Calculated properties

RPBE//rev-vdW-DF2 gives H$_{2}$(ads) → 2 H(ads) on Cp-covered Ir(211) (2.2 Cp nm⁻²) (1.82 nm² surface supercell) (remark: not checked against measurements; it may split as it lands) a ΔE of reaction with adsorbates at infinite separation of -0.90 eV.
HSE06 ΔSCF on r2SCAN geometries gives Ge on the Y site neighboring an O vacancy defect (Ge$_{Y}$–Vac$_{O}$) in cubic Y$_{2}$O$_{3}$ (charge -3, on the Y site with 6 O at 2.25 to 2.33 Å, atom: Y with 5 O at 2.26 to 2.33 Å and 1 Ge at 2.81 Å, 2.4 Å from the defect) (remark: such values missed their lab check, which had only other elements) an yttrium 3d core-electron binding energy minus its value at the same site in the defect-free lattice of -1.50 eV and an Y 3d BE shift referenced to the mean over Y sites in the pristine host of -1.42 eV.
TASK on r2SCAN+rVV10 geometries gives the short-circuited MoN/wz-Al$_{0.86}$B$_{0.14}$N/MoN heterostructure (Mo-terminated electrodes, all layers (0001)-oriented) (8 cation planes thick, ordered alloy with zigzag chains of the rarer cation, NiAs-type MoN strained to fit the film, single domain) (remark: not checked against measurements; the electrode is strained by up to 6.4%; an interface reacted) an E$_{⊥}$ in the film (normal to the film plane, negative if opposing P) of 1.1 MV/cm.
r²SCAN gives Ag diffusion along the coincidence interface of Cu(111) with N-terminated WC-type TaN(0001) (matched at 4:3 surface cells, rotated by 30°, TaN strained by -0.6% and -0.6%) (remark: this method missed its lab check; an idealized interface) a ΔE$_{sub}$ of Ag relative to the most stable Ag state there of 0.00 eV and an excess energy of the Ag_Cu–V_Cu defect complex over the most favorable Ag state there of 0.26 eV.
r²SCAN predicts that Ti-doped polar orthorhombic Hf$_{0.25}$Zr$_{0.75}$O$_{2}$ (Pca2₁) with Ti on 3.12% of cation sites (fully relaxed, single Zr$_{24}$Hf$_{7}$TiO$_{64}$ SQS) (remark: not checked against measurements) has a bulk modulus (Voigt–Reuss–Hill average) of 191 GPa and an arithmetic mean of the Voigt and Reuss shear moduli of 105 GPa.
ωB97X-D3(BJ) predicts that the gas-phase protolysis Ir(MeCp)(cod) + N2H4 → Ir(NH2NH)(cod) + MeCpH (MeCpH: 1-methylcyclopentadiene, cod: 1,5-cyclooctadiene) has an activation entropy at 298 K and 1 bar relative to the separated reactants on the singlet surface of -177.5 J/(mol K) and a ZPE(TS) − ΣZPE(isolated reactants) for the singlet path of -5.8 kJ/mol.
HSE predicts that Se on Si's site next to interstitial F in diamond cubic Si (Fd-3m) (net spin 0 μB at charge +1 and 1 μB at charge 0) (remark: it has rearranged away from the named sites; depends on the cell's size; such values missed their lab check) has a Franck–Condon energy E$_{FC}$ in final charge state +1, from the ground-state geometry of initial charge state 0 of 0.02 eV, a mean number of phonons emitted (Huang–Rhys factor) on relaxing in charge state +1 from the charge 0 geometry of 0.84, an effective phonon energy ħΩ in charge state +1, along the +1/0 configuration coordinate of 21 meV, a Franck–Condon energy E$_{FC}$ in final charge state 0, from the ground-state geometry of initial charge state +1 of 0.02 eV, a mean number of phonons emitted (Huang–Rhys factor) on relaxing in charge state 0 from the charge +1 geometry of 0.81 and an effective phonon energy ħΩ in charge state 0, along the +1/0 configuration coordinate of 19 meV.
HSE06 ΔSCF on r2SCAN geometries predicts that La on the Ca site neighboring a F interstitial (La$_{Ca}$–F$_{i}$) in cubic CaF$_{2}$ (charge 0, atom: F with 1 La at 2.42 Å, 8 F at 2.46 to 2.57 Å and 5 Ca at 2.67 to 2.80 Å, part of the defect) (remark: such values missed their lab check, which had only other elements) has a F 1s core-electron binding energy shift (ΔCEBE) relative to the pristine lattice of -1.36 eV.
CCSD(T)//ωB97X-D3(BJ) predicts that the gas-phase dissociative electron attachment e⁻ + In(SiMe3)Cl2 → In(SiMe3)Cl⁻ + Cl (remark: not checked against measurements) has a thermodynamic energy threshold E$_{thr}$ at 0 K of 1.95 eV.
LAK on r2SCAN geometries predicts that a Zn atom (neighbours O at 1.93, 1.98, 2.02 and 2.04 Å; nearest metal Zn at 2.91 Å; 2.23 Å from the defect) at interstitial H (charge +1; as a hydroxyl; nearest metals Zn at 2.2 Å, Zn at 2.5 Å, In at 2.7 Å, In at 2.8 Å and Zn at 2.8 Å) in indium zinc oxide (amorphous, 1 In per 3 Zn) (remark: such values missed their lab check; a learned potential made the glass) has a C_Q(⁶⁷Zn) of 16.7 MHz and an electric field gradient asymmetry parameter of 0.41.
optB88-vdW//rev-vdW-DF2 predicts that SiHI$_{2}$_ads → SiI$_{2}$_ads + H_ads on silicon-terminated Mo$_{5}$Si$_{3}$(110) (remark: the same calculation in rev-vdW-DF2 missed its lab check) has a forward barrier E$_{a}$,fwd, referenced to the adsorbed reactant of 0.65 eV.
transition-state theory on RPBE with r2SCAN+rVV10's prefactor predicts that a single P adatom on bare TaC(100) (remark: the same calculation in r2SCAN+rVV10 missed its lab check on barriers) has a hop frequency per pathway in the easiest direction at 25 °C of 0.0049 s⁻¹, a hop frequency per pathway in the easiest direction at 100 °C of 3.7 s⁻¹, a hop frequency per pathway in the easiest direction at 250 °C of 6900 s⁻¹ and a hop frequency per pathway in the easiest direction at 400 °C of 450000 s⁻¹.
r2SCAN+rVV10 gives the ligand transfer O* + CF4 → O-CF3* + F*, which hands F to a top Si atom (originally bonded to 4 O) on amorphous SiO$_{2}$ at a free-OH density of 1.4 nm⁻² (surface unit cell of 1.45 nm²) (remark: one patch of a glass that a learned potential made; the site is in a strained three-membered ring; the surface is metastable, as it has a lower form) a product-state length of the new F-Si bond of 1.58 Å and a product-state length of the new C-O bond of 1.32 Å.
HSE gives Ir on the In site (Ir$_{In}$) in bixbyite In$_{2}$O$_{3}$ (S$_{6}$-symmetry In site, charge +1, N↑ − N↓ = 1) a d(Ir–O) for the 4 closest O atoms of 2.01 Å, a harmonic iridium–oxygen stretch constant for the 4 closest oxygen atoms of 9.0 eV/Å², a 5th to 6th shortest Ir–O interatomic distance of 2.07 Å and an Ir–O stretching force constant for the 5th to 6th nearest O atoms of 8.6 eV/Å².
ωB97M-V/SMD//B3LYP-D4 gives the Sn-O bond scission of SnF$_{3}$-OSi(OH)$_{3}$ by water in aqueous solution, as a cluster model of Sn silicate (pure-water hydrolysis, 3 explicit water molecules added) (remark: this method missed its lab check; the metal has fewer neighbors than in many solids, so may react far more easily than its film; the metal may hold too few waters; ωB97M-V's barriers on metals are below measured ones; forms with a further bridge, which can be much lower, were left out) a maximum Gibbs energy rise from the reactants or any minimum to a later transition state at 25 °C of 61.3 kJ/mol and a log10 of the pseudo-first-order Eyring rate constant per bond in s⁻¹ at 25 °C in pure water of 2.1.
PBEsol ΔSCF on r2SCAN+rVV10 geometries gives a surface Hf atom (bonded to 6 O, and to Cl of the adsorbate; 1.3 Å below the adsorbate-free surface's top heavy atom; one of 4 alike) beside reacted SiMeCl3 (split into CH3Cl2Si (on Hf and O) and Cl (on Hf)) on bare monoclinic HfO2(-111) (coverage 0.76 per nm²) (remark: its lab check passed, but had no case like this; its calibration, in a metal, may not carry over; other products may be lower; less sure for a transition metal in a compound) a Hf 4f7/2 BE (vs. E$_{vac}$ of the adsorbate-free surface, one-point calibration to experiment) of 21.37 eV.
HSE predicts that a Si dangling bond back-bonded to three Si atoms near the Al$_{2}$O$_{3}$/Si(001) interface (0.5 Å into the Si from interface 2, the lower (001) face of Si against Al2O3, total charge 0, reaction: Si-H + HF → Si-F + H2) (remark: one path at one site in one model; not checked against measurements) has an initial state (IS) energy with the noninteracting neutral passivated defect and HF gas molecule as the reference of 0.00 eV, a transition-state energy relative to the isolated neutral passivated site and gas-phase HF of 1.38 eV, a final-state energy relative to the isolated neutral passivated site and gas-phase HF of -0.52 eV and an energy of the separated products relative to the separated reactants of -0.88 eV.
r2SCAN+rVV10//rev-vdW-DF2 predicts that SiH3SiH2SiH2 adsorbed on Si-terminated NbSi2(10-12) precovered with 3.9 N(CH3)2 per nm² (1.53 nm² cell) (remark: the same calculation in rev-vdW-DF2 missed its lab check on clean surfaces; the layer rearranges into a higher form than its reference, and a lower one may exist; an adsorbate has partly split; an adsorbed state may be short-lived) has an E$_{form}$ using SiH$_{4}$ gas and H$_{2}$ gas as references of -0.53 eV and a change in adsorption energy relative to the clean surface (positive = weaker binding) of 1.23 eV.
r2SCAN+rVV10 gives the Co monomer on Mo(110) with a quarter of the first-layer atoms replaced by Mn (remark: this method missed its lab check on metal adatoms; the added element's arrangement is assumed) an adsorption energy relative to the free atom (negative = bound) of -4.141 eV.
r²SCAN gives cubic SrTiO$_{3}$ (Pm-3m) doped with W on 3.7% of the Ti sites (6.2×10²⁰ cm⁻³) (periodically doped with neutral impurities, r2SCAN cell parameters from before doping) (remark: not checked against measurements) a spin–orbit coupling (SOC) contribution to the Fermi level position above the conduction band bottom for rigid-band filling of the pure host to the same electron density of 0.009 eV.
RPBE//rev-vdW-DF2 gives MoBr4 adsorbed on Si-terminated Mo3Si(110) precovered with 17.7 Mo per nm² (1.35 nm² cell) (remark: the same calculation in rev-vdW-DF2 missed its lab check on clean surfaces; an adsorbed state may be short-lived; it may split as it lands) an E$_{ads}$ (negative if bound) of -5.23 eV.
r²SCAN predicts that a CuInP2S6-type monolayer of AgAlP2S6 (relaxed from a polar start, dipole pointing up) (remark: not checked against measurements; it has no polar well) has a lattice constant of 6.041 Å, a vertical centre-to-centre distance between the highest and lowest atoms of 3.24 Å and an electrostatic potential jump across the slab, top minus bottom vacuum of 0.001 V.
r2SCAN+rVV10 gives the reaction Cu* + Cl* + H(Me2amd)(g) → Cu(Me2amd)* + HCl(g) (Me2amd = N,N'-dimethylacetamidinate) at a top Cu atom (originally bonded to 4 Cl) on CuCl2(001) (1.67 nm² cell) (remark: not checked against measurements; a ligand is more a radical than an anion; a lower magnetic state may exist) a ligand-uptake reaction energy of 1.28 eV.
RPBE//rev-vdW-DF2 gives the reaction AlCpI2* → AlCpI* + I* on Al-terminated D023-ZrAl3(110) a forward barrier E$_{a}$,fwd, referenced to the adsorbed reactant of 0.05 eV and an energy of the activated complex relative to the reactant in the gas phase of -1.04 eV.